Ti-Pd-Ni-Sn compound TiPdNiSn (F-43m, cubic), (110) slab, 11.0 Å film by HSE (remark: doubtful: it includes the strain energy of another functional's geometry) -> surface energy 1.5 J/m²
Mg-Au-Zn compound MgAuZn2 (I-4m2, tetragonal), (100) slab, 12.2 Å film by TM (remark: doubtful: it includes the strain energy of another functional's geometry) -> surface energy 1.3 J/m²
Ta2RuPt (C2/m), (001) surface, 4.8 Å film by GGA-PBEsol -> surface energy 2.3 J/m²
Ba2GaSn6 (Fm-3m), (110) surface, 14.4 Å film by PET-OMAD-S (machine-learned potential) -> surface energy 0.4 J/m²
titanium platinum nickel silicide Ti3Pt2NiSi3 (P3m1, trigonal), (11-20) slab, 4.1 Å film by GGA-PBEsol -> surface energy 2.2 J/m²
yttrium silver silicide Y3Ag2Si4 (C2/m, monoclinic), (010) slab, 4.2 Å film by HSE12s+SOC (remark: doubtful: it includes the strain energy of another functional's geometry) -> surface energy 1.1 J/m²
Co-Pt-Ni compound Co2PtNi2 (R-3m, rhombohedral), (10-11) slab, 4.4 Å film by r2SCAN+rVV10 (remark: doubtful: it includes the strain energy of another functional's geometry) -> surface energy 2.5 J/m²
Heusler alloy GeRu2Ti(110) slab, 10.6 Å film by PET-OMAD-S (machine-learned potential) -> surface energy 2.4 J/m²